- monoclinic ordered CaHf<sub>0.5</sub>Ti<sub>0.5</sub>P<sub>2</sub> (P2/m): r²SCAN mean atomic volume 20.2 Å³/atom
- orthorhombic Ca<sub>3</sub>Si<sub>4</sub> (Immm): r²SCAN real part of the dielectric function at 633 nm 3.3, dielectric loss factor ε″ at 633 nm wavelength 5.0
- RbTlSO4 (Cmcm): r2SCAN + spin-orbit coupling r2SCAN-calculated gap including spin-orbit effects 3.56 eV
- orthorhombic Ru<sub>3</sub>MoSc<sub>2</sub> (Cmmm): r²SCAN mean ε2 over 800–2500 nm (interband only, no Drude term) 33
- orthorhombic LiK<sub>2</sub>AsS<sub>4</sub> (Fddd): HSE06 computed direct gap E<sub>g</sub>^dir 3.06 eV, computed band gap in the presence of spin-orbit coupling 3.03 eV
- hexagonal Ca<sub>3</sub>BO<sub>3</sub>As (P6<sub>3</sub>/mmc): r²SCAN bulk modulus B<sub>0</sub> 70 GPa
- monoclinic Au<sub>2</sub>ZnF<sub>8</sub> (C2/m): HSE06 computed band gap 3.53 eV
- orthorhombic ZnEuCsO<sub>3</sub> (Cmcm), Mössbauer signal from 151Eu nuclei: r²SCAN Eu isomer shift δ (vs. EuF<sub>3</sub>) 1.1 mm/s